Calculated properties

[PET-MAD-S 1.6 (machine-learned potential)] MoPd5 (Cmmm): formation energy from the elements = -0.1 eV atom⁻¹
[DFT-r2SCAN] Sc2Mn2Fe3CoC2 (Fmmm) (remark: doubtful): formation energy from the elements = -0.1 eV atom⁻¹
[PET-OMAD-S (machine-learned potential)] NbW4Mo2 (Fmm2): formation energy from the elements = 0.0 eV atom⁻¹
[DFT-PBEsol] Pd3CuGa2 (P4/mmm): formation energy from the elements = -0.5 eV atom⁻¹
[DFT-r2SCAN] ordered Fr4HgAs0.5P1.5 (Pm): formation energy from the elements = -0.4 eV atom⁻¹
[vdW-DF2] YLu5Ru4Ni2 (I4/mmm) (remark: doubtful: it includes the strain energy of another functional's geometry): formation energy from the elements = -0.5 eV atom⁻¹
[PET-OMAD-S (machine-learned potential)] Zr4IrPt3Ga2Al2 (Imm2): formation energy from the elements = -0.9 eV atom⁻¹
[DFT (LDA)] TaTi2Sn2Se10 (C2/m) (remark: doubtful: it includes the strain energy of another functional's geometry): formation energy from the elements = -0.7 eV atom⁻¹
[mBEEF] ordered Mg0.5Cd0.25Zn0.25Se (Cm) (remark: doubtful: it includes the strain energy of another functional's geometry): formation energy from the elements = -1.1 eV atom⁻¹
[DFT-PBEsol] Mg4Pd5Cu (P4/mmm): formation energy from the elements = -0.6 eV atom⁻¹
[r²SCAN-L] Ti5Sb (Cmmm) (remark: doubtful: it includes the strain energy of another functional's geometry): formation energy from the elements = -0.2 eV atom⁻¹
[mBEEF] CaNiSb2 (P4/nmm) (remark: doubtful: it includes the strain energy of another functional's geometry): formation energy from the elements = -0.6 eV atom⁻¹
[DFT-HSE06] β-MoNi4 (remark: doubtful: it includes the strain energy of another functional's geometry): formation energy from the elements = 0.1 eV atom⁻¹
[DFT-HSE06] Mn3FeNi2 (P4/mmm) (remark: doubtful: it includes the strain energy of another functional's geometry): formation energy from the elements = 0.0 eV atom⁻¹
[r²SCAN+rVV10] Sc3GaO (P63/mmc): formation energy from the elements = -1.6 eV atom⁻¹
[PET-OMat-S (machine-learned potential)] Mn2CoBi3S6 (C2/m): formation energy from the elements = -0.4 eV atom⁻¹